Calculated properties

With DFT-PBE, we obtain for K2NaMoF6 in Fm-3m, no. 225 a formation energy from the elements of -2.64 eV atom⁻¹.

Calculations on Pb2V2Te5 in P-3m1, no. 164 with rVV10 yield a formation energy from the elements of -0.17 eV atom⁻¹.

Calculations on Sc2InGaN4 in Pmm2, no. 25 with PW91 yield a formation energy from the elements of -0.86 eV atom⁻¹.

With DFT-PBE, we obtain for Sr2TiRuO6 in I4/m, no. 87 a formation energy from the elements of -2.50 eV atom⁻¹.

Calculations on Li2Ga2SeTe3 in Fmm2, no. 42 with DFT-PBEsol yield a formation energy from the elements of -0.57 eV atom⁻¹.

Calculations on TaVC2 in R-3m with DFT-PBEsol yield a formation energy from the elements of -0.55 eV atom⁻¹.

Calculations on PbCaTiSnO6 in I-4, no. 82 with DFT-PBE yield a formation energy from the elements of -2.25 eV atom⁻¹.

With DFT-PBEsol, we obtain for HfTiSiGe in Pmmm a formation energy from the elements of -0.50 eV atom⁻¹.

Calculations on Lu2GaScS6 in P-6m2 with MACE-MPA-0 (machine-learned potential) yield a formation energy from the elements of -1.55 eV atom⁻¹.

With MACE-MPA-0 (machine-learned potential), we obtain for K2Si2O5 in I4_1/a, no. 88 a formation energy from the elements of -2.68 eV atom⁻¹. When K2Si2O5 (monoclinic, Cc) is measured, the formation enthalpy is -2508.7 kJ/mol (298 K).

Calculations on Tl2ClI in R-3m, no. 166 with MACE-MPA-0 (machine-learned potential) yield a formation energy from the elements of -0.96 eV atom⁻¹.

With DFT-PBE, we obtain for KAuMnS2 in I-4m2, no. 119 (remark: not the ground state; doubtful: it includes the strain energy of another functional's geometry) a formation energy from the elements of -0.53 eV atom⁻¹.

Calculations on B2 TaMo with revTPSS yield a formation energy from the elements of -0.19 eV atom⁻¹.

Calculations on TlNaI2 in P4/mmm, no. 123 with PET-OMat-S (machine-learned potential) yield a formation energy from the elements of -0.98 eV atom⁻¹.

With SevenNet-0 (machine-learned potential), we obtain for Ni3Sn3Sb in Cm, no. 8 a formation energy from the elements of -0.25 eV atom⁻¹.

Calculations on TiTaNi3Al3 in R3m with PW91 (remark: doubtful: it includes the strain energy of another functional's geometry) yield a formation energy from the elements of -0.41 eV atom⁻¹.

With PET-MAD-S 1.6 (machine-learned potential), we obtain for AuInSSe in R3m (remark: doubtful: it includes the strain energy of another functional's geometry) a formation energy from the elements of -0.38 eV atom⁻¹.

Calculations on HfZr2GeO8 in C222, no. 21 with MACE-MPA-0+D3(BJ) (machine-learned potential) yield a formation energy from the elements of -3.11 eV atom⁻¹.

With revPBE+D3(BJ), we obtain for wurtzite ZnSe a formation energy from the elements of -0.61 eV atom⁻¹. In experiments on ZnSe (F-43m), the formation enthalpy is -163 kJ/mol (298 K).

With PET-OMat-S (machine-learned potential), we obtain for Hf3S4Se2 in P-3m1, no. 164 (remark: doubtful: it includes the strain energy of another functional's geometry) a formation energy from the elements of -1.48 eV atom⁻¹.

With MACE-MPA-0 (machine-learned potential), we obtain for AuO2 in P4_2/mnm, no. 136 (remark: doubtful: it includes the strain energy of another functional's geometry) a formation energy from the elements of -0.02 eV atom⁻¹.

With DFT (LDA), we obtain for Mo2S3Se in P3m1, no. 156 a formation energy from the elements of -1.12 eV atom⁻¹.

With DFT-PBEsol, we obtain for NbWMo2S8 in Pmm2 (remark: doubtful: it includes the strain energy of another functional's geometry) a formation energy from the elements of -1.03 eV atom⁻¹.

With PET-OMat-S (machine-learned potential), we obtain for PbZnS2 in R3m a formation energy from the elements of -0.53 eV atom⁻¹.

Calculations on InLiO in P4/mmm, no. 123 with DFT-PBEsol (remark: doubtful: it includes the strain energy of another functional's geometry) yield a formation energy from the elements of -1.15 eV atom⁻¹.

Calculations on BiMn5Co2O12 in C2/m, no. 12 with PBE+U yield a formation energy from the elements of -1.76 eV atom⁻¹.

Calculations on LaRuFe2O6 in R3, no. 146 with DFT-PBE (remark: doubtful) yield a formation energy from the elements of -1.61 eV atom⁻¹.

Calculations on Zn10SSe8Te in Cm, no. 8 with TPSS (remark: doubtful: it includes the strain energy of another functional's geometry) yield a formation energy from the elements of -0.64 eV atom⁻¹.

With PET-OMAD-S (machine-learned potential), we obtain for Cs2Pb2Cl3I3 in P-4m2, no. 115 a formation energy from the elements of -1.29 eV atom⁻¹.

With PBE+U, we obtain for CaVPbO5 in C2/m, no. 12 a formation energy from the elements of -2.38 eV atom⁻¹.

With DFT-r2SCAN, we obtain for Ta2TiC3 in Immm, no. 71 a formation energy from the elements of -0.89 eV atom⁻¹.

Calculations on SnSrNb2O6 in P4/mmm, no. 123 with DFT-r2SCAN yield a formation energy from the elements of -2.59 eV atom⁻¹.